Simulation summary

galena (PbS) [Fm-3m], (001) surface, 14.9 Å film
functional: WC
valence band maximum below the vacuum level: 4.25 eV
observed: PbS (Fm-3m): ionisation energy = 5 eV (photoemission threshold)

As2GaIn(11-20) slab [P3m1], film 4.2 angstroms in thickness
functional: DFT-PBE
valence band maximum below the vacuum level: 5.40 eV

Br3I5Mg4 [Cm]
functional: PBE+D3(BJ)
bulk elastic modulus: 18 GPa

Pb2Rh(101) slab [I4/mcm], film 11.0 angstroms in thickness
functional: WC
vacuum work function: 4.08 eV